Calculated properties

With r2SCAN meta-GGA, we obtain for NiCo5GeSi (space group Pmmn) a ρ_calc of 8.61 g/cm³, an energy above the convex hull of competing phases of 56 meV atom⁻¹, an atomisation energy per atom of 4.73 eV/atom and a D(E_F) of 0.65 per eV per atom.
With r2SCAN meta-GGA, we obtain for Ni2Y3Si2I (space group P63/mmc) a ρ_calc of 5.49 g/cm³, an energy above the convex hull of competing phases of -16 meV atom⁻¹, an atomisation energy per atom of 5.01 eV/atom and a D(E_F) of 0.45 per eV per atom.
Calculations on Al36AuB11N48 (space group P1) with r2SCAN meta-GGA (remark: the magnetic order is undecided) yield a largest local moment of 0.35 Bohr magnetons and a spontaneous magnetization of 0.03 T.
With r2SCAN meta-GGA, we obtain for the (112) HfNa2TeO6 surface (space group P21/c) a surface formation energy of 1.53 J m⁻².